Computed values

HfInN₄Zr₄ (Cm) by DFT-LDA → DOS near E_F (about ±0.2 eV) 0.518 states/eV per atom